First-principles data

B2PAs (I-42d), -1.5% uniaxial strain along [110] by HISS => calculated Eg^dir 2.297 eV
NiPd3Zn4As4 (P-43m) by hybrid DFT (HSE06) => bulk modulus 114 GPa
CaIrAl4Si2 (P4/mmm) by HISS+SOC => near-Fermi-level density of states (DOS, window half-width ≈ 0.2 eV) 0.152 states/eV per atom
NaTlI2 (R3m) by DFT (r2SCAN) => calculated Eg^dir 3.126 eV
K2SeI4 (I4/mmm) by optB88-vdW => average volume per atom 42 Å3/atom
W2Co3Cu (R-3m) by PBEsol+SOC => net magnetic moment μ 0.2 μ_B/atom
Cd7S2Te5 (R3m) by PET-MAD-S 1.6 (machine-learned potential) (remark: without LO-TO splitting) => highest-frequency Γ mode without LO–TO splitting 271 1/cm
ZrTi3P2Se4 (Pm) by DFT (r2SCAN) (remark: doubtful: it includes the strain energy of another functional's geometry) => enthalpy of formation -1.3 eV atom⁻¹
BeSiSb2 (I-42d) by DFT (PBEsol) (remark: without LO-TO splitting) => highest-frequency Γ mode without LO–TO splitting 509 1/cm
omeiite (OsAs2) by BLYP => calculated Eg^dir 0.884 eV
wurtzite-derived Mg2PN3, -1% biaxial strain in the (100) plane by HSE06+BSE => binding energy of the lowest zero-momentum exciton 0.589 eV, index of refraction n at a wavelength of 589 nm accounting for electron-hole attraction 2.152
Rh3PdPt2O6 (C2/m) by DFT (r2SCAN) => average volume per atom 12 Å3/atom